Computed values

Compound; Space group; Method; Onset of direct absorption at 1 per μm [eV]; Calculated onset above band gap [eV]; Onset of direct absorption at 10 per μm [eV]; Direct absorption at 589 nm [per μm]; Efficiency of an ideal solar cell 0.5 μm thick by direct absorption [%]
NaZnInF4; P21/m; r2SCAN shifted to the HSE06 gap; 4.59; 0.21; 4.93; 0.00; 0.0
C12H8O14Sr2; P-1; r2SCAN+rVV10 shifted to the HSE06 gap; 3.92; 0.03; 4.05; 0.00; 0.1